Calculated properties

At the PET-OMat-S (machine-learned potential) level, ordered MoSn₀.₅Ge₀.₅ [R3m, rhombohedral] shows a Hill shear modulus of 52.03 GPa, a VRH Young's modulus of 140.2 GPa, an elastic stiffness coefficient c11 of 184.8 GPa, an elastic stiffness coefficient c12 of 102.8 GPa, an elastic stiffness coefficient c13 of 148.2 GPa and an elastic stiffness coefficient c33 of 288.2 GPa. According to MACE-MPA-0 (machine-learned potential), Zn₂Cd₂SeTe₃ [P4̄m2, tetragonal] has a Hill shear modulus of 16.07 GPa, a VRH Young's modulus of 42.77 GPa, an elastic stiffness coefficient c11 of 68.13 GPa, an elastic stiffness coefficient c12 of 20.69 GPa, an elastic stiffness coefficient c13 of 36.20 GPa and an elastic stiffness coefficient c33 of 57.57 GPa. According to PET-OMat-S (machine-learned potential), WLuO₄ [C2/c, monoclinic] has a Hill shear modulus of 74.68 GPa, a VRH Young's modulus of 193.7 GPa, a Hill-averaged Poisson ratio of 0.297, a longitudinal acoustic velocity (polycrystalline average) of 5.168 km/s, a transverse sound velocity vt of the polycrystalline aggregate of 2.776 km/s and a Debye temperature derived from elastic moduli of 402.2 K. At the PET-MAD-S 1.6 (machine-learned potential) level, CdPb₄Se₅ [R3̄m, rhombohedral] shows a Hill shear modulus of 19.77 GPa, a VRH Young's modulus of 52.51 GPa, an elastic stiffness coefficient c11 of 72.69 GPa, an elastic stiffness coefficient c12 of 39.67 GPa, an elastic stiffness coefficient c13 of 39.99 GPa and an elastic stiffness coefficient c33 of 72.98 GPa. According to rigid-ion Morse (force field), MnEr₂BaO₅ [Immm, orthorhombic] has a Hill shear modulus of 63.06 GPa, a VRH Young's modulus of 161.1 GPa, a Hill-averaged Poisson ratio of 0.278, a longitudinal acoustic velocity (polycrystalline average) of 5.106 km/s, a transverse sound velocity vt of the polycrystalline aggregate of 2.833 km/s and a Debye temperature derived from elastic moduli of 387.5 K. At the WC level, wurtzite AlSb shows a Hill shear modulus of 28.34 GPa, a VRH Young's modulus of 72.36 GPa, an E − E(Pa3̄) of -80.68 meV atom⁻¹, a Hill-averaged Poisson ratio of 0.277 and a Vickers hardness (empirical model) of 4.280 GPa. When AlSb (F-43m) is measured, the Young's modulus is 83 GPa (polycrystal, 298 K). When AlSb (zinc blende, F-43m) is measured, the microindentation hardness is 400 kgf/mm² (20 g load, PMT-3 microhardness tester). When AlSb (zincblende, F-43m) is measured, the shear modulus is 31.1 GPa (isotropic polycrystal average) and the Poisson's ratio is 0.33. At the PET-OMat-S (machine-learned potential) level, W5TaNi2 [P-4m2] shows a Hill shear modulus of 109.8 GPa, a VRH Young's modulus of 289.2 GPa, an elastic stiffness coefficient c11 of 514.2 GPa, an elastic stiffness coefficient c12 of 134.7 GPa, an elastic stiffness coefficient c13 of 138.4 GPa and an elastic stiffness coefficient c33 of 516.6 GPa. According to PET-OMat-S (machine-learned potential), PtFeHfSi₂ [I4̄m2, tetragonal] (keeping the HfFeNiSi₂ lattice) has a Hill shear modulus of 108.6 GPa, a VRH Young's modulus of 288.3 GPa, an elastic stiffness coefficient c11 of 363.1 GPa, an elastic stiffness coefficient c12 of 256.4 GPa, an elastic stiffness coefficient c13 of 203.9 GPa and an elastic stiffness coefficient c33 of 458.6 GPa. According to SevenNet-0 (machine-learned potential), Ca2Au2Ga3Al [Cm] has a Hill shear modulus of 15.09 GPa, a VRH Young's modulus of 41.95 GPa, a Hill-averaged Poisson ratio of 0.390, a longitudinal acoustic velocity (polycrystalline average) of 3.402 km/s, a transverse sound velocity vt of the polycrystalline aggregate of 1.444 km/s and a Debye temperature derived from elastic moduli of 178.0 K. At the PET-MAD-S 1.6+D3(BJ) (machine-learned potential) level, Ag₂KCs₃As₂ [Pm, monoclinic] (keeping the Cs₃KAg₂P₂ lattice) shows a Hill shear modulus of 11.99 GPa, a VRH Young's modulus of 31.27 GPa, a Hill-averaged Poisson ratio of 0.304, a longitudinal acoustic velocity (polycrystalline average) of 2.870 km/s, a transverse sound velocity vt of the polycrystalline aggregate of 1.524 km/s and a Debye temperature derived from elastic moduli of 159.2 K. At the SOGGA level, WCo₂Si₃ [P4̄m2, tetragonal] shows a Hill shear modulus of 111.5 GPa, a VRH Young's modulus of 286.6 GPa, an elastic stiffness coefficient c11 of 399.1 GPa, an elastic stiffness coefficient c12 of 114.0 GPa, an elastic stiffness coefficient c13 of 150.2 GPa and an elastic stiffness coefficient c33 of 378.1 GPa. According to PET-OMAD-S (machine-learned potential), CdMgZn₂Ca₂Ba [R3m, rhombohedral] has a Hill shear modulus of 8.27 GPa, a VRH Young's modulus of 22.12 GPa, an elastic stiffness coefficient c11 of 46.16 GPa, an elastic stiffness coefficient c12 of 25.23 GPa, an elastic stiffness coefficient c13 of 21.05 GPa and an elastic stiffness coefficient c33 of 18.47 GPa. At the PBEsol+D3(BJ) level, P₂Se₃ [P3̄m1, trigonal] (keeping the As₂Se₃ lattice) shows a Hill shear modulus of 18.10 GPa, a VRH Young's modulus of 44.38 GPa, an elastic stiffness coefficient c11 of 104.4 GPa, an elastic stiffness coefficient c12 of 19.47 GPa, an elastic stiffness coefficient c13 of 7.99 GPa and an elastic stiffness coefficient c33 of 23.91 GPa. According to PET-OMAD-S (machine-learned potential), Zn2SnPbAs2Sb2 [Ama2] has a Hill shear modulus of 20.00 GPa, a VRH Young's modulus of 52.64 GPa, a maximum zone-centre vibrational frequency of the computational cell of 245.1 cm-1, a total-energy difference E − E(ordered C2) of 6.451 meV atom⁻¹, a Hill-averaged Poisson ratio of 0.316 and a longitudinal acoustic velocity (polycrystalline average) of 3.464 km/s. According to PET-MAD-S 1.6 (machine-learned potential), Al₃PtTiTa [P3̄m1, trigonal] (P3̄m1 ordering, 62% unlike pairs) has a Hill shear modulus of 101.1 GPa, a VRH Young's modulus of 252.4 GPa, a maximum zone-centre vibrational frequency of the computational cell of 555.6 cm-1, a total-energy difference E − E(ordered P63mc) of -1.032 meV atom⁻¹, a Hill-averaged Poisson ratio of 0.249 and a longitudinal acoustic velocity (polycrystalline average) of 5.779 km/s. According to PET-OMat-S (machine-learned potential), Bi₂Ni₂Pd₂Zr₃P₂ [Pm, monoclinic] has a Hill shear modulus of 41.69 GPa, a VRH Young's modulus of 110.8 GPa, a Hill-averaged Poisson ratio of 0.328, a longitudinal acoustic velocity (polycrystalline average) of 4.302 km/s, a transverse sound velocity vt of the polycrystalline aggregate of 2.176 km/s and a Debye temperature derived from elastic moduli of 274.2 K. According to PET-MAD-S 1.6 (machine-learned potential), GaSb [Cmcm] has a Hill shear modulus of 22.52 GPa, a VRH Young's modulus of 56.10 GPa, an energy difference ΔE with respect to the wurtzite phase of 270.5 meV atom⁻¹, a Hill-averaged Poisson ratio of 0.246, a longitudinal acoustic velocity (polycrystalline average) of 3.168 km/s and a transverse sound velocity vt of the polycrystalline aggregate of 1.839 km/s. Experimentally, GaSb (F-43m) has a longitudinal speed of sound of 4.3 km/s and a transverse speed of sound of 2.52 km/s. Experimentally, GaSb (phase not stated) has a shear modulus of 34.2 GPa (isotropic average). Experimentally, GaSb (sphalerite, F-43m) has a Young's modulus of 76 GPa and a Poisson's ratio of 0.3. At the r²SCAN level, CaBa₂S₃ [P3̄m1, trigonal] shows a Hill shear modulus of 28.75 GPa, a VRH Young's modulus of 72.11 GPa, an elastic stiffness coefficient c11 of 81.77 GPa, an elastic stiffness coefficient c12 of 28.28 GPa and an elastic stiffness coefficient c13 of 34.28 GPa. At the r2SCAN+D3(BJ) level, C7H4I2Se [P21/m] shows a Hill shear modulus of 4.99 GPa, a VRH Young's modulus of 13.09 GPa and a Hill-averaged Poisson ratio of 0.312. At the PET-OMat-S (machine-learned potential) level, SrMnNiSi2 [C2] shows a Hill shear modulus of 45.22 GPa, a VRH Young's modulus of 106.7 GPa, a Hill-averaged Poisson ratio of 0.180, a longitudinal acoustic velocity (polycrystalline average) of 4.800 km/s, a transverse sound velocity vt of the polycrystalline aggregate of 2.999 km/s and a Debye temperature derived from elastic moduli of 382.5 K. According to MACE-MPA-0 (machine-learned potential), IrAsTe [Pmn2₁, orthorhombic] has a Hill shear modulus of 75.19 GPa, a VRH Young's modulus of 191.3 GPa, a Hill-averaged Poisson ratio of 0.272, a longitudinal acoustic velocity (polycrystalline average) of 4.812 km/s, a transverse sound velocity vt of the polycrystalline aggregate of 2.692 km/s and a Debye temperature derived from elastic moduli of 323.1 K. According to GGA-PBEsol, SrAg4Zn [P-6m2] has a Hill shear modulus of 27.14 GPa, a VRH Young's modulus of 72.72 GPa, an elastic stiffness coefficient c11 of 106.8 GPa, an elastic stiffness coefficient c12 of 49.38 GPa, an elastic stiffness coefficient c13 of 61.37 GPa and an elastic stiffness coefficient c33 of 131.9 GPa. According to PET-OMat-S (machine-learned potential), Ag₂CaBaAs₂ [P3̄m1, trigonal] has a Hill shear modulus of 27.26 GPa, a VRH Young's modulus of 68.90 GPa, an elastic stiffness coefficient c11 of 113.1 GPa, an elastic stiffness coefficient c12 of 42.89 GPa, an elastic stiffness coefficient c13 of 27.31 GPa and an elastic stiffness coefficient c33 of 53.39 GPa. According to PET-OMAD-S (machine-learned potential), Pt₈VTa [Cmmm, orthorhombic] has a Hill shear modulus of 82.87 GPa, a VRH Young's modulus of 223.9 GPa, a Hill-averaged Poisson ratio of 0.351, a longitudinal acoustic velocity (polycrystalline average) of 4.260 km/s, a transverse sound velocity vt of the polycrystalline aggregate of 2.042 km/s and a Debye temperature derived from elastic moduli of 277.3 K. According to PET-MAD-S 1.6 (machine-learned potential), AgPd2Zn [P4/mmm] (started as P4/mmm) has a Hill shear modulus of 43.53 GPa, a VRH Young's modulus of 116.9 GPa, an E − E(Fm3̄m) of -50.39 meV atom⁻¹, a Hill-averaged Poisson ratio of 0.343, a longitudinal acoustic velocity (polycrystalline average) of 4.136 km/s and a transverse sound velocity vt of the polycrystalline aggregate of 2.021 km/s. According to r²SCAN, Mg₂SiTe₄ [I4̄2m, tetragonal] has a Hill shear modulus of 10.68 GPa, a VRH Young's modulus of 28.07 GPa, an elastic stiffness coefficient c11 of 39.09 GPa, an elastic stiffness coefficient c12 of 14.21 GPa and an elastic stiffness coefficient c13 of 22.60 GPa. At the PET-OMat-S (machine-learned potential) level, Ag3Ge [P63/mmc] shows a Hill shear modulus of 8.40 GPa, a VRH Young's modulus of 24.32 GPa, an elastic stiffness coefficient c11 of 95.83 GPa, an elastic stiffness coefficient c12 of 78.22 GPa, an elastic stiffness coefficient c13 of 60.81 GPa and an elastic stiffness coefficient c33 of 98.25 GPa. According to EAM (force field), WTa₃ [Immm, orthorhombic] has a Hill shear modulus of 84.47 GPa, a VRH Young's modulus of 224.2 GPa, a Hill-averaged Poisson ratio of 0.327, a longitudinal acoustic velocity (polycrystalline average) of 4.352 km/s, a transverse sound velocity vt of the polycrystalline aggregate of 2.207 km/s and a Debye temperature derived from elastic moduli of 284.2 K. According to GGA-PBEsol, V₂CaO₄ [Cmcm, orthorhombic] (remark: not the ground state; doubtful: the cells may be in different spin or electronic states, so their differences needn't come from the stated change) has a Hill shear modulus of 118.0 GPa and a VRH Young's modulus of 299.3 GPa. At the r²SCAN level, MgNaSbCl₆ [P312, trigonal] shows a Hill shear modulus of 10.44 GPa, a VRH Young's modulus of 27.34 GPa, an elastic stiffness coefficient c11 of 46.71 GPa, an elastic stiffness coefficient c12 of 24.15 GPa and an elastic stiffness coefficient c13 of 14.31 GPa. At the r²SCAN level, TlRb₂Br₃ [Immm, orthorhombic] shows a Hill shear modulus of 6.90 GPa, a VRH Young's modulus of 18.07 GPa, a Hill-averaged Poisson ratio of 0.309, a longitudinal acoustic velocity (polycrystalline average) of 2.424 km/s and a transverse sound velocity vt of the polycrystalline aggregate of 1.274 km/s. According to MACE-MPA-0 (machine-learned potential), NiVSrAs₂ [I4̄m2, tetragonal] has a Hill shear modulus of 27.64 GPa, a VRH Young's modulus of 71.83 GPa, an elastic stiffness coefficient c11 of 106.6 GPa, an elastic stiffness coefficient c12 of 40.10 GPa, an elastic stiffness coefficient c13 of 43.79 GPa and an elastic stiffness coefficient c33 of 75.46 GPa.